trigonal yttrium oxyfluoride, Sn at the Y position by r2SCAN with HSE06 band edges (remark: a further charge may be stable; this method missed its lab check) -> highest stable charge state 1 e, minimum stable charge state -1 e
am-Ga2O3, O atom (bonded to 3 Ga; 3.81 Å from the defect) at an O vacancy (charge +2; the missing O was bonded to 3 Ga; nearest metals Ga at 2.1 Å, Ga at 2.4 Å, Ga at 3.0 Å, Ga at 3.2 Å and Ga at 3.5 Å) by r2SCAN (remark: such values missed their lab check; a learned potential made the glass; the structure isn't a minimum in HSE06; includes a lasting rearrangement of the glass) -> ¹⁷O quadrupolar coupling constant C_Q 6.10 MHz, quadrupolar asymmetry parameter η_Q 0.11